Simulation summary

Compound & System & Theory & Remark & Charge state of lowest formation energy over the whole Ge band gap [e] \\
\hline
a Ge dangling bond (backed by three O) near the interface of GeO2 on Ge(110) & 2.0 Å into the amorphous GeO2 from interface 2 & r2SCAN & one site in one model; shallow levels aren't counted & 0.00 \\
interstitial O near the interface of Al2O3 on Ge(001) & 0.5 Å into the Ge from interface 2, the lower (001) face of Ge against Al2O3, bonded to 3 Ge at charge 0, bonded to 1 Al + 2 Ge at charge -2 & HSE06 & one site in one model; shallow levels aren't counted & 0.00 \\